RPBE//r2SCAN+rVV10 predicts that the reaction O-SiH3* + N2H4 → O-SiH2(NHNH2)* + H2 (co-reactant's ligand exchange; following O-H* + SiH3(NiPr2) → O-SiH3* + HNiPr2; the grafted Si is bonded to one O of the surface) on hydroxylated α-cristobalite SiO2(101) with 4.9 single silanols per nm² (1.63 nm² cell) (remark: r2SCAN+rVV10 missed its lab check on barriers; a higher saddle may lie on the way) has an activation barrier (from the adsorbed state) of 1.56 eV, a transition-state energy (relative to the separated reactants) of 1.10 eV and a reverse barrier (from the adsorbed products) of 1.60 eV.
ωB97M-V//r2SCAN+rVV10 with a CCSD(T) cluster correction predicts that the reaction GaCl3(g) + H* → GaCl2* + HCl(g) (exchange with a surface group; the two bonds swap partners) at a surface Si atom on H-passivated Si(001)-(2×1) (2.36 nm² cell) (remark: not checked against measurements) has an activation barrier (from the adsorbed state) of 1.47 eV, a transition-state energy (relative to the separated reactants) of 0.82 eV, a reverse barrier (from the adsorbed products) of 0.98 eV and an overall barrier (largest rise from any state to a later one, desorption included) of 1.47 eV.
ωB97M-V//r2SCAN+rVV10 gives the reaction NH2* + ethanedithiol → C2H5S2* + NH3 (ethanedithiol = 1,2-ethanedithiol) on a-Si3N4 surface bearing 4.3 NH2 groups and 4.3 NH groups per nm² (1.16 nm² cell) (remark: r2SCAN+rVV10 missed its lab check on barriers; a higher saddle may lie on the way; its edge-sharing tetrahedra may be unusually reactive; one patch of a glass that a learned potential made; the saddle covers only part of the step; the slab has a lower form) an activation barrier (from the adsorbed state) of 1.02 eV and a transition-state energy (relative to the separated reactants) of 0.20 eV.
rev-vdW-DF2//r2SCAN+rVV10 predicts that the reaction MoCl5 → MoCl4* + Cl* at a full inhibitor layer of bis(dimethylamino)dimethylsilane (bound by SiMe2(NMe2)2 → SiC6H17N2* + ½ H2; 1.2 per nm²), less one molecule per cell, on clean Pt(111) (1.67 nm² cell) (remark: not checked against measurements; its electronic state is in doubt) has an activation barrier (from the adsorbed state) of 0.25 eV.